First-principles data

1. ordered Sc0.5Al0.5N (P-3m1, #164): GGA-PBE cell length a 3.046 Å, c-axis lattice parameter 14.93 Å, ρ 4.149 g/cm³, average nearest-neighbour interatomic distance 2.143 Å, shortest interatomic distance involving Al 2.090 Å
2. Hf2Ni2Sn (P4/mbm, #127): GGA-PBE cell length a 7.075 Å, c-axis lattice parameter 3.396 Å, ρ 11.59 g/cm³, average nearest-neighbour interatomic distance 2.640 Å, shortest Ni–neighbor distance in the first coordination shell 2.516 Å, maximum distance from Ni to its first-shell neighbors 2.794 Å